In₁₀AlGaP₁₂ (space group Cm, no. 8) by HSE06 → volume 24.7 Å³ per atom
TiSiC₂ (space group Pmc2₁, no. 26) by PET-MAD-S 1.6 (machine-learned potential) → volume 11.3 Å³ per atom
HfZrTiS₆ (space group Cm, no. 8) by r²SCAN+D3(BJ) → volume 21.4 Å³ per atom
Ag₄Cl₂IBr (space group I4̄, no. 82) by GFN1-xTB (tight binding) → volume 30.7 Å³ per atom